An O atom (bonded to 3 In; 3.63 Å from the defect) at interstitial H (charge -1; as a hydroxyl; nearest metals In at 2.5 Å, Ga at 2.6 Å, In at 2.6 Å, In at 2.7 Å and In at 3.3 Å) in amorphous In-Ga-O with In:Ga = 2:1 was studied in DFT (r2SCAN) (remark: not checked against measurements; a learned potential made the glass; metals trap two of the electrons, and in HSE06 such forms are almost never as stable as charge +1; without the cell's charged background, about 0.2 eV higher per unit of positive charge; with the core hole its sign may differ), where its initial-state O 1s core-level binding energy shift relative to the O average in the defect-free film equals -0.56 eV and its initial-state oxygen 1s core-electron binding energy minus that of the same atom without the defect equals 0.16 eV.
Within r2SCAN ΔSCF on r2SCAN+rVV10 geometries, an F atom (in C4F5; bonded to C; F-C 1.36 Å; one of 4 alike) of reacted hexafluorobutadiene (split into C5H3F5 (with CH3 from the slab, with no bond to the surface) and F (on Si)) on amorphous SiO₂ surface with Si-CH₃ species at an areal density of 4.1 nm⁻² (adsorbed at a surface density of 0.69 × 10¹⁴ per cm²) (remark: not checked against measurements; one small patch, and a learned potential made the glass; other products may be lower) is found to have a F 1s core-level shift vs. gas-phase C₄F₆ (F bonded to C, F–C bond length 1.31 Å) of -2.58 eV, an initial-state part of the F 1s shift (relative to F bonded to C in gaseous C4F6, F-C 1.31 Å) of -1.63 eV and a final-state (screening) part of the F 1s shift (relative to F bonded to C in gaseous C4F6, F-C 1.31 Å) of -0.95 eV.